{"compound": "WSe2", "system": "nanosheet", "method": "PBE0@PBE", "ionization energy [eV]": 5.71}
{"compound": "CdPSe3", "system": "sheet, +2% biaxial strain in its plane", "method": "LDA", "ionization energy [eV]": 5.85}